- MgSnIn4Se8 in R3m: optB88-vdW mean density of states in a window of roughly ±0.4 eV centred on EF 0.218 states/eV per atom